Cu2CoBr4 (I-42m) was studied in DFT-PBEsol, where its elastic constant C33 equals 34.07 GPa, its elastic constant C44 equals 17.54 GPa, its largest spin moment on one atom equals 2.244 μB, its Poisson's ratio (Hill average) equals 0.296, its longitudinal speed of sound in a polycrystal equals 2.847 km/s and its transverse speed of sound in a polycrystal equals 1.534 km/s.